{"formula": "LiH2SeI", "sg": "Pmma, #51", "case": "neutral interstitial Li (Li_i), 40-atom cell, from the pure elements", "xc": "r²SCAN", "defect formation enthalpy ΔH_f [eV]": -0.49}
{"formula": "MgPt6Al", "sg": "P4/mmm", "case": "neutral Pt-on-Al antisite, 32-atom cell, from the pure elements", "xc": "vdW-DF-cx", "remark": "doubtful: it includes the strain energy of another functional's geometry", "defect formation enthalpy ΔH_f [eV]": 3.17}